Computed values

PBE0-D3(BJ)/SMD//B3LYP-D4 run on aqueous cleavage of the Sn-O bond of Sn(OH)3-OZn(OH)(H2O)2 (a cluster model of an oxide of In, Ga, Zn or Sn, such as IGZO or ITO) by acid hydrolysis with H3O⁺, 3 additional explicit water molecules, 1 M etchant, hydrolysis (remark: this method missed its lab check; the metal has fewer neighbors than in many solids, so may react far more easily than its film; the metal may hold too few waters; ωB97M-V's barriers on metals are below measured ones; forms with a further bridge, which can be much lower, were left out) finished: effective activation Gibbs energy at 25 °C (maximum rise above the lowest preceding minimum, reactants included) = 44.1 kJ mol⁻¹, log10 of the per-bond transition state theory rate in s⁻¹ at 25 °C in 1 M etchant = 5.1